DFT results

## tetragonal Hf2 La1 Na1 O6 [I-42m]
HSE06@PBE results
calculated electronic band gap: 6.00 eV

## monoclinic Al8 S3 Se3 Te2 [Cm], -0.75% biaxial strain in the (100) plane
rev-vdW-DF2 results
average volume per atom: 25.2 Å3/atom

## Sr2B2CrO7 [P-421m]
PBE+U results
maximum site-projected spin moment: 2.020 μB

## PdCoO2 delafossite, +2% biaxial strain in the (0001) plane
DFT (LDA) results
lattice strain Δd/d0 of the (0001) planes: -1.120 %